First-principles data

| crystal | space group | case | functional | remark | result |
|---|---|---|---|---|---|
| cubic Ti$_{2}$CrCo | Fm$\bar{3}$m | - | PBEsol+DMFT | - | highest long-lived on-site d-electron moment in the paramagnetic (PM) phase 0.678 μ_B; instantaneous d-shell moment (maximum over sites) 2.014 μ_B; quasiparticle mass renormalisation 1.460 |
| Cd2MnSbO6 | C2/m | Cu substituting for Cd, 1 in 8 | PBEsol+DMFT | not the ground state | highest long-lived on-site d-electron moment in the paramagnetic (PM) phase 3.906 μ_B; instantaneous d-shell moment (maximum over sites) 3.984 μ_B |
| hexagonal SrPdSb | P$\bar{6}$m2 | (11$\bar{2}$0) slab, 9.1-Å-thick slab | PBEsol+DMFT | - | highest long-lived on-site d-electron moment in the paramagnetic (PM) phase 0.030 μ_B; instantaneous d-shell moment (maximum over sites) 0.587 μ_B; quasiparticle mass renormalisation 1.005 |
| tetragonal Ta$_{4}$CoP | P4/mcc | neutral $\mathrm{H_{i}}$, 24-atom host supercell | PBEsol+DMFT | - | highest long-lived on-site d-electron moment in the paramagnetic (PM) phase 0.101 μ_B; instantaneous d-shell moment (maximum over sites) 1.448 μ_B |
| cubic Ta$_{3}$MoC$_{4}$ | Pm$\bar{3}$m | - | PBEsol+DMFT | - | highest long-lived on-site d-electron moment in the paramagnetic (PM) phase 0.176 μ_B; instantaneous d-shell moment (maximum over sites) 1.745 μ_B; quasiparticle mass renormalisation 1.069 |
| rhombohedral LaCr$_{4}$Se$_{8}$ | R$\bar{3}$m | $\mathrm{Mn_{Cr}}$ (site 2 of 2), 1 in every 8 substituted | PBEsol+DMFT | - | highest long-lived on-site d-electron moment in the paramagnetic (PM) phase 3.181 μ_B; instantaneous d-shell moment (maximum over sites) 3.409 μ_B |
| tetragonal Ba$_{2}$Cu$_{3}$BiO$_{6}$ | P4/mmm | - | PBEsol+DMFT | doubtful: the run may have ended in a false, metastable or unconverged electronic or spin state | highest long-lived on-site d-electron moment in the paramagnetic (PM) phase 0.007 μ_B; instantaneous d-shell moment (maximum over sites) 0.283 μ_B; quasiparticle mass renormalisation 1.000 |
| tetragonal Fe$_{2}$ZnAl | I$\bar{4}$m2 | (100) slab, 7.2-Å-thick slab | PBEsol+DMFT | - | highest long-lived on-site d-electron moment in the paramagnetic (PM) phase 2.321 μ_B; instantaneous d-shell moment (maximum over sites) 2.575 μ_B |
| orthorhombic LiRuO$_{3}$ | Pnma | (100) slab, 10.3-Å-thick slab | PBEsol+DMFT | - | highest long-lived on-site d-electron moment in the paramagnetic (PM) phase 0.704 μ_B; instantaneous d-shell moment (maximum over sites) 1.779 μ_B; quasiparticle mass renormalisation 1.709 |
| hcp Ni | - | $\mathrm{Zn_{Ni}}$, 1 in every 36 substituted | PBEsol+DMFT | - | highest long-lived on-site d-electron moment in the paramagnetic (PM) phase 0.338 μ_B; instantaneous d-shell moment (maximum over sites) 1.043 μ_B |
| orthorhombic CaPbTi$_{2}$O$_{6}$ | Amm2 | neutral $\mathrm{Ti_{i}}$, 40-atom host supercell | PBEsol+DMFT | - | highest long-lived on-site d-electron moment in the paramagnetic (PM) phase 0.933 μ_B; instantaneous d-shell moment (maximum over sites) 1.534 μ_B |
| PtNiCu2 | I4/mmm | - | PBEsol+DMFT | - | highest long-lived on-site d-electron moment in the paramagnetic (PM) phase 0.392 μ_B; instantaneous d-shell moment (maximum over sites) 1.017 μ_B |
| tetragonal ordered VNi$_{5}$As$_{0.5}$P$_{0.5}$ | I4/mmm | - | PBEsol+DMFT | - | highest long-lived on-site d-electron moment in the paramagnetic (PM) phase 0.958 μ_B; instantaneous d-shell moment (maximum over sites) 2.075 μ_B; quasiparticle mass renormalisation 1.707 |
| rhombohedral Hf$_{6}$TiN$_{7}$ | R$\bar{3}$m | - | PBEsol+DMFT | - | highest long-lived on-site d-electron moment in the paramagnetic (PM) phase 0.070 μ_B; instantaneous d-shell moment (maximum over sites) 1.428 μ_B |
| monoclinic Pd$_{8}$Si$_{2}$S | C2/m | (110) slab, 3.8-Å-thick slab | PBEsol+DMFT | - | highest long-lived on-site d-electron moment in the paramagnetic (PM) phase 0.022 μ_B; instantaneous d-shell moment (maximum over sites) 0.703 μ_B; quasiparticle mass renormalisation 1.033 |
| cubic CrPt$_{6}$Cu | Fm$\bar{3}$m | neutral $\mathrm{Cr_{Cu}}$, 32-atom host supercell | PBEsol+DMFT | - | highest long-lived on-site d-electron moment in the paramagnetic (PM) phase 3.611 μ_B; instantaneous d-shell moment (maximum over sites) 3.833 μ_B |
| orthorhombic NbWS$_{3}$Te | Pmm2 | - | PBEsol+DMFT | - | highest long-lived on-site d-electron moment in the paramagnetic (PM) phase 0.127 μ_B; instantaneous d-shell moment (maximum over sites) 1.692 μ_B |
| tetragonal Ti$_{2}$VIr$_{2}$CoAl$_{2}$ | P$\bar{4}$m2 | $\mathrm{Ge_{Al}}$, 1 in every 8 substituted | PBEsol+DMFT | - | highest long-lived on-site d-electron moment in the paramagnetic (PM) phase 2.344 μ_B; instantaneous d-shell moment (maximum over sites) 2.766 μ_B |
| monoclinic Y$_{3}$CoTe | P2$_{1}$/m | - | PBEsol+DMFT | - | highest long-lived on-site d-electron moment in the paramagnetic (PM) phase 0.143 μ_B; instantaneous d-shell moment (maximum over sites) 1.443 μ_B; quasiparticle mass renormalisation 1.102 |
| beta-B$_{3}$Si | - | $\mathrm{Ni_{Si}}$ (site 1 of 2), 1 in every 8 substituted | PBEsol+DMFT | - | highest long-lived on-site d-electron moment in the paramagnetic (PM) phase 0.021 μ_B; instantaneous d-shell moment (maximum over sites) 0.669 μ_B |
| orthorhombic V$_{2}$P | Pnma | $\mathrm{Hf_{V}}$ (13-fold site), 1 in every 16 substituted | PBEsol+DMFT | - | highest long-lived on-site d-electron moment in the paramagnetic (PM) phase 0.261 μ_B; instantaneous d-shell moment (maximum over sites) 1.880 μ_B |
| tetragonal YNiP$_{2}$ | I$\bar{4}$m2 | (100) slab, 7.5-Å-thick slab | PBEsol+DMFT | - | highest long-lived on-site d-electron moment in the paramagnetic (PM) phase 0.043 μ_B; instantaneous d-shell moment (maximum over sites) 0.990 μ_B; quasiparticle mass renormalisation 1.065 |
| MnNi3 | R-3m | (0001) surface, 4.0 Å film | PBEsol+DMFT | - | highest long-lived on-site d-electron moment in the paramagnetic (PM) phase 3.757 μ_B; instantaneous d-shell moment (maximum over sites) 3.866 μ_B |
| rhombohedral Hf$_{4}$TiV$_{2}$N$_{7}$ | R3m | - | PBEsol+DMFT | not the ground state | highest long-lived on-site d-electron moment in the paramagnetic (PM) phase 1.789 μ_B; instantaneous d-shell moment (maximum over sites) 2.343 μ_B |